trigonal ScInSe2 (space group P-3m1, trigonal) was studied in DFT (PBEsol), where its bulk modulus equals 46 GPa.
Within SevenNet-0 (machine-learned potential), LaY4LuO9 (space group Cm) is found to have a bulk modulus of 132 GPa.
tetragonal Ti4CuAl (space group P4/mmm, tetragonal) was studied in EAM (force field), where its bulk modulus equals 79 GPa.
trigonal CoNi2Sn3 (space group P-3m1, trigonal) was studied in DFT (PBEsol), where its bulk modulus equals 133 GPa.